Crystal & Case & Theory & Bader charge on Ni for defect charge state q = 0 [e] & Bader charge on Ni for defect charge state q = -2 [e] \\
\hline
rutile SnO2 & Ni(Sn) center & r²SCAN & 1.62 & 1.37 \\